{"formula": "AlPOTe2Se", "sg": "P1", "xc": "r2SCAN+D3(BJ)", "remark": "doubtful: it includes the strain energy of another functional's geometry", "enthalpy of mixing ΔH_mix from the P1 end members AlPOSe3 and AlPOTe3 [meV atom⁻¹]": 4.788}